Simulation summary

When Y2Ir2In (No. 71) is calculated with optB88-vdW (remark: doubtful: it includes the strain energy of another functional's geometry), the ΔH_f is -0.83 eV per atom.